A surface Mo atom (bonded to O and 10 Mo, and to Cl of the adsorbate; 1.1 Å below the adsorbate-free surface's top heavy atom; one of 2 alike) beside the adsorbed product of the step MoO2Cl2 → MoO2Cl* + Cl* on Mo(110), with half a layer of O in threefold hollows (2×1) (coverage 0.89 per nm²) was studied in r²SCAN+rVV10 (remark: the product may have lower forms), where its bond distance R(Mo–O) equals 2.08 Å, its shortest Mo–Mo bond length equals 2.62 Å, its longest Mo-Mo bond distance equals 3.20 Å and its surface–adsorbate Mo–Cl bond length equals 2.64 Å.